DFT results

When Zn2FeScO5 (#194) is calculated with r2SCAN+U, the calculated min. direct gap is 2.33 eV.
When KAu3Te2 (#164) is calculated with r2SCAN+rVV10, the calculated density is 7.86 g/cm3, the E_hull (compound itself excluded from the hull) is 75 meV atom⁻¹ and the cohesive energy of the solid is 3.21 eV per atom.
We ran r2SCAN+U+rVV10 on iron oxychloride (FeOCl) (#29) and found that its maximum local magnetic moment is 3.73 μ_B, its saturation magnetisation μ_0M_s is 0.00 T and its ferromagnetic stabilization energy relative to the lowest competing magnetic order is -198.2 meV per magnetic atom.
When LiCaAs (P-62m) is calculated with DFT-r2SCAN, the calculated min. direct gap is 1.68 eV.
We ran r2SCAN+D4 on a (40-1)-oriented Nb2WO5I6 surface (#5) and found that its surface formation energy is 0.16 J/m^2.
We ran r2SCAN+rVV10 on niobium phosphide (NbP) (#187) and found that its volume is 15.9 A^3/atom.
When the (210) surface of YRhSb (Pnma) is calculated with DFT-r2SCAN, the surface formation energy is 1.16 J/m^2.
When Fe2Ga2Te5 (P4) is calculated with r2SCAN+rVV10, the volume is 29.5 A^3/atom.
We ran DFT-r2SCAN on NaMn3CrTe5 (#40) and found that its volume is 25.0 A^3/atom.
We ran the RPA on formation and cohesion (on r2SCAN's orbitals) on In2GeTe4 (I-4) and found that its cohesive energy in the random-phase approximation is 2.71 eV per atom and its random-phase-approximation (RPA) formation energy is -0.19 eV per atom.
We ran DFT-HSE06 on Li3MgBe2P3 (#107) and found that its calculated energy gap is 0.52 eV.
When FeGeAs (#31) is calculated with DFT-r2SCAN, the energy by which the lowest altermagnetic ordering is favored over its best non-AM competitor is -19.0 meV per magnetic atom.
When Co6Ir (#166) is calculated with DFT-r2SCAN, the maximum local magnetic moment is 2.05 μ_B, the saturation magnetisation μ_0M_s is 1.71 T, the modulus of the electron spin polarization P(EF) is 67 % and the ferromagnetic stabilization energy relative to the lowest competing magnetic order is 9 meV per magnetic atom.
We ran DFT-r2SCAN on ScNb2Pd (#99) and found that its volume is 18.3 A^3/atom.
We ran r2SCAN+U on Li2Mn3Rh2O10 (#80) and found that its modulus of elasticity in shear is 64 GPa and its tensile modulus is 166 GPa.
We ran diffusion Monte Carlo on cohesion (with LDA's fixed nodes, against r2SCAN+rVV10) on Be4As2S (#115) and found that its diffusion Monte Carlo correction to the cohesive energy is -0.38 eV per atom.
When a (310)-oriented Cs4SnTe4 surface (#121) is calculated with r2SCAN+rVV10, the surface formation energy is 0.09 J/m^2.
When Hf8N7 (#164) is calculated with DFT-r2SCAN, the bulk elastic modulus is 250 GPa.
We ran DFT-r2SCAN on Pt5Cd4In8 (Amm2) and found that its calculated density is 10.10 g/cm3, its E_hull (compound itself excluded from the hull) is 46 meV atom⁻¹, its cohesive energy of the solid is 3.50 eV per atom and its N(EF) is 0.37 per eV per atom.
When Y2Mn2Te5 (#115) is calculated with r2SCAN+rVV10, the calculated density is 5.15 g/cm3, the E_hull (compound itself excluded from the hull) is 36 meV atom⁻¹ and the cohesive energy of the solid is 4.28 eV per atom.
When Rb2PdCr2Te4 (#69) is calculated with r2SCAN+rVV10, the bulk elastic modulus is 19 GPa.
We ran DFT-r2SCAN on LaMn2SiC (#63) and found that its volume is 16.0 A^3/atom.
We ran r2SCAN+DMFT on the frontier bands at 600 K on Ga4VO8 (C2/m) and found that its single-axis instantaneous local moment (frontier-band DMFT) is 1 μ_B.
When LiGdHfO4 (#13) is calculated with DFT-r2SCAN, the magnetic moment is 0.00 μ_B/atom.